DFT results

O-site Br in scheelite-type hafnium germanate (site fraction 1/16) was studied in DFT (r2SCAN), where its total spin magnetic moment of the cell equals 1 μB and its largest atomic spin magnetic moment equals 0.193 μB.

triclinic Pd1 Pt1 Ta8 in #2 was studied in EAM (force field), where its compression modulus equals 184 GPa.

Within DFT (r2SCAN), a (110) slab of cubic Ag1 La1 Zn2 in #225 (film thickness 12.1 Å) is found to have a calculated energy gap of 0.00 eV.

A neutral Pd monovacancy (site 3 of 5) in tetragonal Pd14 Sb1 Sn1 in #123 (32 atoms per supercell, pure elements as reference) was studied in SOGGA11, where its ΔE<sub>f</sub> equals 0.45 eV.